Computed values

Y₅Rh₂Pt (Fmmm), neutral rhodium-site vacancy (V_Rh), vs. pure elements, 32 atoms/cell by HSE06 hybrid DFT (remark: doubtful: it includes the strain energy of another functional's geometry) => formation energy 2.6 eV
ZrPd₆Au₂ (C2/m) by SevenNet-0 (machine-learned potential) (remark: without LO-TO splitting) => highest zone-center phonon 154 cm⁻¹
TaNiCu (P-6m2) by rMS-RPBEl => theoretical band gap 0.0 eV
Ru₃PtNi₂ (Pmma), (100)-oriented surface, d_slab = 3.7 Å by r2SCAN meta-GGA (remark: doubtful) => density of states within about 0.2 eV of the Fermi level 1.488 states/eV per atom